r2SCAN predicts that Ba<sub>2</sub>CoZnO<sub>2</sub>Se<sub>2</sub> (P3m1, No. 156) (at the lattice parameters of Sr<sub>2</sub>CoZnO<sub>2</sub>Se<sub>2</sub>) has a magnetic moment of 0.38 μB per atom.

PBEsol predicts that YZnAsO (R-3m) (remark: doubtful) has a mean electronic relative permittivity of 9.416 and a long-wavelength refractive index (mean over directions) of 3.069.

PBEsol predicts that Mo3Cr (Immm) (-1% biaxial strain in the (001) plane) has a volume of 14.2 Å³ per atom.

PBEsol on HSE06 bands with spin–orbit coupling gives SrAl<sub>2</sub>C<sub>2</sub> (P-3m1, No. 164) (+2.4% (0001) biaxial strain) an electron mobility at 300 K (mean over directions) of 194.4 cm²/(V s), an electron mobility at 300 K (in the strained plane, on average) of 244.2 cm²/(V s), an electron mobility at 300 K (normal to the strained plane) of 94.68 cm²/(V s), a hole mobility at 300 K (mean over directions) of 61.55 cm²/(V s), a hole mobility at 300 K (in the strained plane, on average) of 73.88 cm²/(V s) and a hole mobility at 300 K (normal to the strained plane) of 36.89 cm²/(V s).